Calculated properties

## Na21CdZr12O35(NO2) (Pm)
HSE06 results
E_form: -2.55 eV atom⁻¹

## GeIrF8 (Cc, no. 9)
r²SCAN+rVV10 results
E_form: -2.08 eV atom⁻¹

## MgBe2AlP3 (P6_3mc, no. 186)
r2SCAN results
E_form: -0.55 eV atom⁻¹

## CaGaBr3 (R-3c, no. 167)
r2SCAN results
E_form: -1.54 eV atom⁻¹

## InTiO3 (P21/c)
r²SCAN+U results
E_form: -2.61 eV atom⁻¹

## TiNbNi2 (P4/mmm)
r2SCAN results
E_form: -0.24 eV atom⁻¹

## Cu2TaO3 (P2/c)
r2SCAN results
E_form: -1.88 eV atom⁻¹

## FeInIrS5 (Cc, no. 9)
r²SCAN+rVV10 results
E_form: -0.46 eV atom⁻¹

## LiNbO3-type ZnGeO3 (R3c, no. 161)
r2SCAN results
E_form: -1.69 eV atom⁻¹

## ordered In0.5Ga0.5O (Amm2, no. 38)
r²SCAN+rVV10 results
E_form: -1.69 eV atom⁻¹

## RuNb2O6 (P2_1, no. 4)
r2SCAN results
E_form: -2.42 eV atom⁻¹

## VBe2 (Fd-3m, no. 227)
r2SCAN results
E_form: -0.24 eV atom⁻¹